DFT results

Calculations on the Hᵢ× defect in Zr₅TaSi₄ (P4/m) (simulation box of 30 atoms) with HSE06 yield a density of states within about 0.4 eV of the Fermi level of 0.429 states/eV per atom.
With OFR2, we obtain for Hf₂CN (R3m) a density of states within about 0.4 eV of the Fermi level of 0.320 states/eV per atom.
With PBEsol+DMFT, we obtain for an Ir₃Co(100) slab (I4/mmm) (7.5 Å thick film) a largest lasting moment of a d shell in the paramagnet of 1.419 μB, a largest instantaneous moment of a d shell of 1.838 μB and a mass enhancement of the quasiparticles of 2.048.
With OFR2, we obtain for the Hᵢ× defect in AuBiOS (Cmme) (32-atom supercell, referenced to the pure elements) (remark: doubtful: it includes the strain energy of another functional's geometry) a defect formation energy of 1.24 eV.